Simulation summary

1. PtNi2F8 (#12), (100)-oriented surface, t_film = 9.2 Å: r2SCAN+rVV10 (remark: not the ground state) net moment 0.36 μB per atom
2. AlCo2Fe2 (#166): DFT-r2SCAN net moment 1.69 μB per atom
3. Cu3AgPd2, (101)-cut slab, ~8 Å thick ({310} of the parent cubic lattice), outermost Cu replaced by Ni: DFT (LDA) net moment 0.09 μB per atom
4. CoMnNbHf (#216): optB88-vdW net moment 0.24 μB per atom